InZn₃Pd₄Ba₂ (P-4m2); r²SCAN; interband ε2 (0.5 eV) 88; interband ε2 (0.75 eV) 47; interband ε2 (1 eV) 32; interband ε2 (1.25 eV) 24; interband ε2 (1.5 eV) 22; interband ε2 (2 eV) 12